Simulation summary

compound & functional & remark & log10 of the forward rate constant in s⁻¹ (200 °C, per site at unit coverages) & log10 of the forward rate constant in s⁻¹ (300 °C, per site at unit coverages) & log10 of the forward rate constant in s⁻¹ (400 °C, per site at unit coverages) & log10 of the backward rate constant in s⁻¹ (300 °C, per site at unit coverages) \\
\hline
the reaction RuHOF3* + H* → RuOF3* + H2* on Ru(0001) & harmonic transition-state theory on optB88-vdW//rev-vdW-DF2 & the same calculation in rev-vdW-DF2 missed its lab check on barriers; further bonds break past the saddle & 5.1 & 6.7 & 7.9 & 8.0 \\